DFT results

crystal; case; functional; remark; ¹⁷O quadrupole coupling C_Q (eQV_zz/h) [MHz]; quadrupolar asymmetry
amorphous InGaZnO4 of low density (5.24 g/cm³); "O atom (bonded to 3 In and 1 Ga; 3.30 Å from the defect) at an O vacancy (charge 0; the missing O was bonded to 2 Ga and 1 Zn; nearest metals Zn at 1.5 Å, Ga at 1.5 Å, Ga at 2.6 Å, In at 3.3 Å and In at 3.8 Å)"; DFT-r2SCAN; "such values missed their lab check; a learned potential made the glass; includes a lasting rearrangement of the glass"; 1.20; 0.58